Computed values

[PET-OMAD, anharmonic (SCPH) (on a structure that the potential relaxed and DFT didn't)] aluminum hydroxide [R3c, rhombohedral], temperature: 300: lowest static mode wavenumber in the superlattice at 300 K from SCPH using a machine-learned force field = 73 cm^-1, static-limit frequency of the lowest-lying mode that doubles the unit cell, from SCPH at 300 K with a machine-learned force field = 116 cm^-1, static frequency of the lowest-lying zone-centre optic mode, provided it is polar, at 300 K by SCPH with a machine-learning interatomic potential = 73 cm^-1, degree of anharmonicity σ at 300 K from SCPH with a machine-learning potential = 0.48, SCPH phonon free energy at 300 K using a machine learning interatomic potential = 168.2 meV atom⁻¹, dynamical stabilization temperature (SCPH, machine-learned potential) = 0.0 K
[PET-OMat, anharmonic (SCPH), on a structure that the potential relaxed and DFT didn't] CaCu2S2 [I41/amd, tetragonal], temperature: 300: lowest static mode wavenumber in the superlattice at 300 K from SCPH using a machine-learned force field = -18 cm^-1, static-limit frequency of the lowest-lying mode that doubles the unit cell, from SCPH at 300 K with a machine-learned force field = -17 cm^-1, degree of anharmonicity σ at 300 K from SCPH with a machine-learning potential = 0.43